Y3As2Se (P-3m1) was studied in r²SCAN, where its product of resistivity and electron mean free path along the least favourable axis equals 37.7 ×10⁻¹⁶ Ω m².